Simulation summary

Within PET-OMat-S (machine-learned potential), In<sub>4</sub>Ga<sub>2</sub>P<sub>5</sub>As in P3m1, trigonal (remark: without LO-TO splitting) is found to have a highest-frequency Γ mode without LO–TO splitting of 346 cm-1.
Within PET-MAD-S 1.6 (machine-learned potential), LaRh<sub>2</sub>Zn<sub>3</sub> in P6/mmm, hexagonal (-1% axial strain in the [1-100] direction) (remark: without LO-TO splitting) is found to have a highest-frequency Γ mode without LO–TO splitting of 236 cm-1.
Within MACE-MPA-0 (machine-learned potential), HfNbSi<sub>2</sub>C<sub>4</sub> in P3m1, trigonal ((0001) biaxial strain, ε = -0.75%) (remark: without LO-TO splitting) is found to have a highest-frequency Γ mode without LO–TO splitting of 682 cm-1.
GeInSbSe in P3m1, trigonal was studied in LDA (remark: doubtful: it relaxed to a cell whose proportions differ from the given one's by over 8%; without LO-TO splitting), where its highest-frequency Γ mode without LO–TO splitting equals 252 cm-1.